- nitrogen substituted on the oxygen site at the 180° domain wall on (100) in ferroelectric Pca2_1 HfO2, tetragonal motif maintained across the boundary, polar layers not offset, defect with charge -1 at (0.25, 0.75, 0.25) in the paraelectric parent cell, O site in 3-fold coordination, 51 Å² of boundary per defect: r2SCAN+rVV10 shortest bond of N (at its best place at the wall) 2.02 Å, Bader charge of N (at its best place at the wall) -1.74 e, shortest bond of N (in its preferred domain) 2.00 Å, Bader charge of N (in its preferred domain) -1.70 e
- Ta in place of Hf paired with N in place of O at the 180° domain wall on (010) in polar orthorhombic (Pca21) Hf0.5Zr0.5O2, with the tetragonal pattern reversed and the polar layers in register, which is locally Pbca, cations ordered in planes that alternate along c, charge 0, defect at (0, 0, 0) and (0.25, -0.25, -0.25) of the non-polar parent's cell, 3-fold O site, one defect per 53 Å² of wall: r2SCAN+rVV10 shortest bond of N (in its preferred domain) 1.92 Å, Bader charge of N (in its preferred domain) -1.59 e